With TASK, we obtain for a near-interface As vacancy at Al2O3 on As-terminated In0.5Ga0.5As(001) (3.8 Å into the In0.5Ga0.5As from interface 1, the upper As-terminated (001) face of In0.5Ga0.5As against Al2O3, at a site bonded to 2 Ga + 2 In) (remark: one site in one model; a metastable level in HSE06; the defect moves or rebonds away from this site; includes a wider rearrangement of the stack; not converged with the cell's size; the same calculation in HSE06 missed its lab check) an E_t − E_v (-2/-3), In0.5Ga0.5As of 0.11 eV.